First-principles data

Task: estimate the r2SCAN result for a Sc8CoCu2(100) slab (C2/m, #12) (top layer Sc, then Cu).
Answer: work function 3.29 eV

Q: What does r2SCAN+rVV10 give for a random solid solution of SnSe1.848O0.152 (P-3m1, #164)?
A: The mean nearest neighbour distances (Sn–Se) is 2.71 Å and the mean nearest neighbour distances (Sn–O) is 2.16 Å.

Q: What does r2SCAN with HSE06 band edges give for F on O's site in YCo3O6 (C2/m) (site 8j at 0.23 0.33 0.69) (remark: further charges may be stable)?
A: The transition level above valence band (+1/0) is 2.56 eV, the transition level below conduction band (+1/0) is 1.61 eV, the transition level above valence band (0/-1) is 3.04 eV and the transition level below conduction band (0/-1) is 1.13 eV.

Task: estimate the r2SCAN+rVV10 result for a dilute Mo solute in SrMnBi2 (I4/mmm) (remark: it replaces Mn).
Answer: heat of solution at saturation 1.62 eV, change of volume -4.6 Å³ per solute atom and solute moment 2.5 μB

Task: estimate the r2SCAN+rVV10 result for an AsSe2(31-2) slab (C2/m, #12) (top layer Se, then Se and Se, from the bulk band edges).
Answer: electron affinity 4.23 eV

Q: What does r2SCAN+rVV10 with HSE06 band edges give for a vacant Te site in Cu2HgGeTe2Se2 (C2, #5) (under the most favorable growth conditions for the defect)?
A: The formation energy with Fermi level at valence band top (charge 0) is 1.55 eV.

Task: estimate the r2SCAN result for a Rb2PdH4(201) slab (P42/mnm, #136) (top layer H, then a half layer of Rb, H and Pd).
Answer: surface energy 0.19 J/m²

Task: estimate the DD-RSH-CAM result for an As-on-In antisite in InAsSe3 (C2/m, #12) (remark: further charges may be stable).
Answer: transition level above valence band (+1/0) 0.09 eV and transition level below conduction band (+1/0) 1.11 eV

Q: What does r2SCAN give for the In–Mg antisite pair in BaMgRhIn3 (Pmma, #51) (charge: 0)?
A: The energy to exchange two nearby atoms is 0.33 eV.

Q: What does r2SCAN+rVV10 on a learned potential's paths give for S vacancy diffusion in ottemannite Sn2S3 (Pnma, #62) (ion charge: -2, path: the easiest that leads in all three directions)?
A: The migration barrier in all three directions is 1.57 eV.

Task: estimate the HSE06 result for interstitial H in ordered MgSe0.5S0.5 (P3m1, #156).
Answer: transition level above valence band (+1/-1) 2.37 eV and transition level below conduction band (+1/-1) 1.49 eV

Q: What does r2SCAN+rVV10 give for C38H24Co2N6O10 (P-1, #2)?
A: The exfoliation energy without relaxing the layer is 26.2 meV/Å², the layer spacing in the crystal is 6.79 Å and the shortest contact between layers is 1.87 Å.

Q: What does DD-RSH-CAM give for a Zr-on-Mg antisite in MgZrN2 (I41/amd, #141) (remark: further charges may be stable)?
A: The transition level above valence band (+2/+1) is 1.75 eV, the transition level below conduction band (+2/+1) is 0.00 eV, the transition level above valence band (+1/0) is 1.75 eV and the transition level below conduction band (+1/0) is 0.00 eV.

Q: What does r2SCAN+U give for a MnSiF6(10-14) slab (R-3, #148) (top layer F, then F and MnSiF2)?
A: The outer atoms move out from slab middle (F) is 0.00 Å.

Q: What does r2SCAN+rVV10 give for a Cu2CdGeTeSe3(110) slab (Cm, #8) (top layer a half layer of Te, then Cd)?
A: The work function is 4.58 eV.

Task: estimate the r2SCAN result for Sr3Ge2N2 (P21/m, #11).
Answer: formation energy -0.81 eV per atom

Task: estimate the r2SCAN+rVV10 with HSE06 band edges result for a N dopant on a S site in SiSeS (Cmmm, #65) (under the most favorable growth conditions for the defect) (remark: further charges may be stable).
Answer: formation energy with Fermi level at valence band top (charge +1) 3.32 eV, formation energy with Fermi level at valence band top (charge 0) 2.59 eV and formation energy with Fermi level at valence band top (charge -1) 3.87 eV

Task: estimate the r2SCAN+rVV10 result for the (0001) surface of HfS2 (R-3m) (ending in S over Hf).
Answer: outer atoms move out from slab middle (S) 0.00 Å

Q: What does r2SCAN give for a small electron polaron in xenotime-type HoAsO4?
A: The trapping energy is 0.77 eV, the level below conduction band is 3.09 eV, the distortion energy is 2.32 eV and the hopping barrier is 0.77 eV.

Task: estimate the r2SCAN+rVV10 with HSE06 band edges result for a vacant Al site in Sr3AlSb3 (Cmce, #64) (under the most favorable growth conditions for the defect) (remark: further charges may be stable).
Answer: formation energy with Fermi level in mid gap 1.19 eV

Task: estimate the r2SCAN with HSE06 band edges result for a Si dopant on a Ga site in AuGaS2 (Cc, #9).
Answer: unpaired electrons (charge +1) 0.00, unpaired electrons (charge 0) 1, unpaired electrons (charge -1) 0.00 and unpaired electrons (charge -2) 1

Task: estimate the r2SCAN result for a EuSi6(001) slab (Cmcm, #63) (top layer a half layer of Eu, then Si).
Answer: work function 3.44 eV

Q: What does HSE06 give for an ordered Mg0.5Zn0.5S(110) slab (Pna21, #33) (top layer MgS, then ZnS, from the bulk band edges)?
A: The electron affinity is 2.85 eV.

Task: estimate the HSE06 result for a random solid solution of Ni0.625Cu0.375O (Fm-3m, #225).
Answer: calculated band gap 2.49 eV

Task: estimate the r2SCAN with HSE06 band edges result for a Li dopant on a Sr site in K2SrP4O12 (I-4, #82) (under the most favorable growth conditions for the defect) (remark: further charges may be stable).
Answer: formation energy with Fermi level at valence band top (charge 0) 1.42 eV and formation energy with Fermi level at valence band top (charge -1) 3.56 eV

Q: What does r2SCAN give for a MgZnRhO4(110) slab (Imma, #74) (top layer a half layer of Zn, then MgRhO4)?
A: The work function is 4.99 eV.

Q: What does r2SCAN+rVV10 give for an In2SeS2(110) slab (I41md, #109) (top layer In, then a half layer of S and Se)?
A: The surface energy is 0.57 J/m².

Task: estimate the r2SCAN result for a BaCaAg(001) slab (P21/c, #14) (top layer Ca, then Ba).
Answer: tensile surface stress averaged over directions 0.6 N/m

Task: estimate the r2SCAN result for an Y8SiAs4S3(01-12) slab (R-3m, #166) (top layer Y4SiAs2S, then Y4As2S2).
Answer: work function 3.49 eV

Task: estimate the r2SCAN result for a neutral Ir vacancy in Ir3S8 (R-3) (Ir-rich).
Answer: formation energy 1.51 eV

Task: estimate the r2SCAN result for a LaZnSn(0001) slab (P63/mmc, #194) (top layer a half layer of La, then Sn).
Answer: surface energy 1.21 J/m²

Task: estimate the r2SCAN result for a random solid solution of Sr0.75Ba0.25NbO3 (Pm-3m, #221).
Answer: volume 13.3 Å³ per atom